First-principles data

crystal	symmetry	theory	calculated minimum direct energy gap [eV]
Nb6SI9	No. 2	HSE06 hybrid DFT	1.07